DFT results

Task: estimate the PET-OMat-S (machine-learned potential) result for Sc3GaN4 (Pmmm) (+1.6% biaxial strain in the (010) plane).
Answer: energy relative to the unstrained cell 6.489 meV/atom and mean in-plane stress, positive in tension 5.629 GPa

Task: estimate the PBEsol result for PtS (P42/mmc) (-2.4% biaxial strain in the (110) plane, other dimensions held).
Answer: energy relative to the unstrained cell 27.17 meV/atom and mean in-plane stress, positive in tension -10.13 GPa

Task: estimate the SevenNet-l3i5 (machine-learned potential) result for GaAl3Sb3As (Pmm2) (-0.75% biaxial strain in the (100) plane).
Answer: energy relative to the unstrained cell 0.862 meV/atom and mean in-plane stress, positive in tension -0.647 GPa

Task: estimate the r2SCAN result for GaAlNAs (P2221) (+2% biaxial strain in the (010) plane).
Answer: energy relative to the unstrained cell 6.199 meV/atom and mean in-plane stress, positive in tension 3.117 GPa

Task: estimate the PBEsol result for B3NP2 (Imm2) (+1.2% uniaxial strain along [001]).
Answer: energy relative to the unstrained cell 1.591 meV/atom and uniaxial stress, positive in tension 4.562 GPa

Task: estimate the MS0 result for In3Al2P2As3 (Imm2) (+4.5% shear strain between [100] and [001]).
Answer: energy relative to the unstrained cell 7.491 meV/atom and shear stress 2.192 GPa

Q: What does Stillinger-Weber (force field) give for zinc-blende HgTe (+1.5% biaxial strain in the (110) plane, other dimensions held)?
A: The energy relative to the unstrained cell is 4.402 meV/atom and the mean in-plane stress, positive in tension is 1.359 GPa.

Q: What does PET-MAD-S 1.6 (machine-learned potential) give for Y2AlInO6 (Cm) (-3% biaxial strain in the (100) plane, other dimensions held)?
A: The energy relative to the unstrained cell is 29.50 meV/atom and the mean in-plane stress, positive in tension is -13.16 GPa.

Task: estimate the r2SCAN result for tetragonal YNbO4 (+1.6% biaxial strain in the (001) plane).
Answer: energy relative to the unstrained cell 6.509 meV/atom and mean in-plane stress, positive in tension 5.096 GPa

Q: What does LDA give for Ba2CaWO6 (C2/m) (+2% uniaxial strain along [001], other dimensions held)?
A: The energy relative to the unstrained cell is 3.715 meV/atom and the uniaxial stress, positive in tension is 4.468 GPa.

Q: What does PET-OMat-S (machine-learned potential) give for CsCaP (P4/nmm) (+0.5% biaxial strain in the (001) plane)?
A: The energy relative to the unstrained cell is 0.245 meV/atom and the mean in-plane stress, positive in tension is 0.216 GPa.

Task: estimate the MACE-MPA-0 (machine-learned potential) result for SnSi7 (R3) (+1.5% biaxial strain in the (0001) plane).
Answer: energy relative to the unstrained cell 3.541 meV/atom and mean in-plane stress, positive in tension 1.860 GPa

Q: What does PET-OMAD-S (machine-learned potential) give for V10InGa (C2/m) (+2% biaxial strain in the (100) plane, other dimensions held)?
A: The energy relative to the unstrained cell is 11.92 meV/atom and the mean in-plane stress, positive in tension is 6.718 GPa.

Task: estimate the PET-OMAD-S+D3(BJ) (machine-learned potential) result for Zr2N2Se (P63/mmc) (+1% biaxial strain in the (0001) plane, other dimensions held).
Answer: energy relative to the unstrained cell 3.602 meV/atom and mean in-plane stress, positive in tension 3.909 GPa

Q: What does PBEsol give for Rb2Ag2SeTe (P-6m2) (-3% biaxial strain in the (10-10) plane, other dimensions held)?
A: The energy relative to the unstrained cell is 12.27 meV/atom and the mean in-plane stress, positive in tension is -2.246 GPa.

Task: estimate the EAM (force field) result for Ag5Al (P4/mmm) (+0.75% uniaxial strain along [100]).
Answer: energy relative to the unstrained cell 0.242 meV/atom and uniaxial stress, positive in tension 0.592 GPa

Q: What does WC give for rock-salt MgO (+2.25% uniaxial strain along [111])?
A: The energy relative to the unstrained cell is 4.835 meV/atom and the uniaxial stress, positive in tension is 7.396 GPa.

Task: estimate the GAM result for cubic BAs (F-43m) (+2.25% shear strain between [110] and [001]).
Answer: energy relative to the unstrained cell 3.444 meV/atom and shear stress 3.566 GPa

Task: estimate the PBEsol result for Hf2ZrS6 (Cm) (-1% uniaxial strain along [100]).
Answer: energy relative to the unstrained cell 0.630 meV/atom and uniaxial stress, positive in tension -0.915 GPa

Q: What does PET-OMAD-S (machine-learned potential) give for AgAlS2 (P3m1) (-1% biaxial strain in the (10-10) plane)?
A: The energy relative to the unstrained cell is 1.863 meV/atom and the mean in-plane stress, positive in tension is -1.677 GPa.

Task: estimate the PBEsol result for zinc-blende MgTe (+2.4% uniaxial strain along [110], other dimensions held).
Answer: energy relative to the unstrained cell 2.840 meV/atom and uniaxial stress, positive in tension 1.279 GPa

Q: What does r2SCAN give for Ag3VTe4 (P-43m) (+2% biaxial strain in the (110) plane)?
A: The energy relative to the unstrained cell is 2.449 meV/atom and the mean in-plane stress, positive in tension is 0.592 GPa.

Q: What does Tersoff (force field) give for BeO (F-43m) (+2% biaxial strain in the (110) plane, other dimensions held)?
A: The energy relative to the unstrained cell is 9.711 meV/atom and the mean in-plane stress, positive in tension is 10.07 GPa.

Q: What does MACE-MPA-0+D3(BJ) (machine-learned potential) give for PbCd3Se3Te (Pmm2) (+3% biaxial strain in the (010) plane, other dimensions held)?
A: The energy relative to the unstrained cell is 14.48 meV/atom and the mean in-plane stress, positive in tension is 2.217 GPa.

Q: What does r2SCAN give for metacinnabar (HgS) (+1% uniaxial strain along [001], other dimensions held)?
A: The energy relative to the unstrained cell is 0.542 meV/atom and the uniaxial stress, positive in tension is 0.669 GPa.

Task: estimate the WC result for RbTaF6 (Fm-3m) (+2% uniaxial strain along [001], other dimensions held).
Answer: energy relative to the unstrained cell 1.199 meV/atom and uniaxial stress, positive in tension 0.634 GPa

Q: What does PBEsol give for Ge4SnSSe4 (R3m) (+2.25% uniaxial strain along [1-100])?
A: The energy relative to the unstrained cell is 1.199 meV/atom and the uniaxial stress, positive in tension is 0.099 GPa.

Q: What does PBEsol give for stannite-type Cu2ZnGeSe4 (+5.4% shear strain between [001] and [100])?
A: The energy relative to the unstrained cell is 7.826 meV/atom and the shear stress is 2.172 GPa.

Q: What does MACE-MPA-0 (machine-learned potential) give for CrB-type NiB (-1.5% uniaxial strain along [010])?
A: The energy relative to the unstrained cell is 2.088 meV/atom and the uniaxial stress, positive in tension is -5.684 GPa.

Task: estimate the r2SCAN+D3(BJ) result for LiHgBr3 (C2/m) (-1% biaxial strain in the (001) plane).
Answer: energy relative to the unstrained cell 0.492 meV/atom and mean in-plane stress, positive in tension -0.269 GPa

Q: What does GFN1-xTB (tight binding) give for 3R-MoSe2 (R3m) (+1.5% uniaxial strain along [1-100], other dimensions held)?
A: The energy relative to the unstrained cell is 1.749 meV/atom and the uniaxial stress, positive in tension is 1.814 GPa.

Q: What does CHGNet 0.3.0+D3(BJ) (machine-learned potential) give for Mg3Mn3Se4Te2 (P3m1) (+3% biaxial strain in the (0001) plane) (remark: not the ground state)?
A: The energy relative to the unstrained cell is 4.462 meV/atom and the mean in-plane stress, positive in tension is 0.910 GPa.